Calculated properties

Q: What does transition-state theory on HSE06-D3(BJ)//r²SCAN+rVV10 with a CCSD(T) cluster correction give for the etch step (*O)SiF3 + H(g) → *O• + SiHF3(g) (H• breaking the last Si-O back bond, from the Si side; once the site has reacted with 1 HF) on α-quartz SiO₂(0001) surface with 9.7 F atoms/nm² (1.44 nm² cell) (remark: this method missed its lab check on barriers; a lower path may exist; its electronic state is in doubt; semilocal DFT tends to lower or remove radicals' barriers)?
A: The common logarithm of the rate in s⁻¹ per empty site for crossing the barrier from the gas at 1 Torr and 25 °C is -44.1, the common logarithm of the rate in s⁻¹ per empty site for crossing the barrier from the gas at 1 Torr and 250 °C is -22.9 and the common logarithm of the rate in s⁻¹ per empty site for crossing the barrier from the gas at 1 Torr and 600 °C is -11.7.